clean Cu(111) vs. SiOCH modelled as methylated a-SiO2 with 2.8 Si-CH3/nm² and 1.4 OH/nm², initial uptake of bis(ethylcyclopentadienyl)ruthenium after the inhibitor hexafluoroacetylacetone (enol) (100 Pa; a layer with a one-molecule gap in each cell wherever it stays), precursor gas at 10 Pa by transition-state theory on rev-vdW-DF2//r2SCAN+rVV10 (no better than guessing on published processes) (remark: this method missed its lab check on sticking probabilities; first steps on ideal surfaces, not a film's selectivity; one patch of a glass that a learned potential made; the limits are for a further step that takes 1 s or no time; the slab may have a lower form; this approach missed its lab check on selectivity; uptake on Cu(111) may be too high; uptake on SiOCH may be too high) → lower limit of log10 of the uptake-rate ratio Cu(111)/SiOCH at 150 °C 12.1, lower limit of log10 of the uptake-rate ratio Cu(111)/SiOCH at 250 °C 11.2, lower limit of log10 of the uptake-rate ratio Cu(111)/SiOCH at 350 °C 8.9, upper limit of log10(R_Cu(111)/R_SiOCH) for uptake at 150 °C 17.2, upper limit of log10(R_Cu(111)/R_SiOCH) for uptake at 250 °C 13.0, upper limit of log10(R_Cu(111)/R_SiOCH) for uptake at 350 °C 10.4